Simulation summary

When a neutral Al interstitial in EuCo2Al9 (P6/mmm) (24-atom cell, from the pure elements) is calculated with PBE, the energy of formation is 2.0 eV.
We ran GFN1-xTB (tight binding) on B substituting for C (site 3 of 4) in Si2CGe (P3m1) (1 in 12) and found that its density of electronic states g(E) within roughly 0.4 eV on either side of the Fermi level is 0.123 states/eV per atom.
When Rb2In2Br3F3 (R3m, No. 160) is calculated with PET-MAD-S 1.6 (machine-learned potential), the mean atomic volume is 27 Å³ per atom.
When the V_{O}^× defect (4-fold site) in ordered Al1.5In0.5O3 (R3, No. 146) (40-atom host supercell, chemical potentials taken from the elemental phases) is calculated with vdW-DF-cx (remark: doubtful: it includes the strain energy of another functional's geometry), the energy of formation is 4.7 eV.
We ran PET-OMat-S (machine-learned potential) on a neutral Ti-on-Sr antisite in cubic SrTiO3 (Pm-3m) (40-atom cell, from the pure elements) and found that its energy of formation is 4.7 eV.
When GeSi2N4 (Pm, No. 6) is calculated with PET-OMAD-S (machine-learned potential), the mean atomic volume is 11 Å³ per atom.
When the As_{Ge} defect in ordered Sn0.5Ge0.5 (P63mc, No. 186) (site fraction 1/24) is calculated with PBE, the a-axis lattice constant is 4.399 Å, the unit cell dimension c is 7.188 Å, the mean dopant-site bond length (CN = 4) is 2.746 Å and the change in average atomic volume is 0.435 %.
When the cubic zinc(II) sulfide(110) surface (3.8-Å-thick slab) is calculated with HSE06@PBE, the calculated smallest valence-to-conduction band gap at the same k-point is 3.942 eV. Experiment gives bulk ZnS (zincblende, F-43m) a band gap of 3.54 eV (300 K, direct).
When the TiNiSi2(100) surface (Pmmn, No. 59) (7.7-Å-thick slab) is calculated with PBEsol, the average nearest-neighbour interatomic distance is 2.330 Å, the z_max − z_min of the slab's atomic positions is 6.120 Å and the closest atom–atom distance is 2.241 Å.
When the (101) surface of gamma-SnF2 (P41212) (8.6 Å film) is calculated with PBEsol, the E_vac − E_CBM is 2.5 eV.
We ran PBE on the V_{B}^× defect in wurtzite boron nitride (48-atom host supercell, N-rich regime) and found that its energy of formation is 5.4 eV.
We ran AM05 on the Ge_{Bi} defect in BiRuO3 (R3c, No. 161) (site fraction 1/6) (remark: doubtful: it includes the strain energy of another functional's geometry) and found that its substitutional energy is 0.5 eV.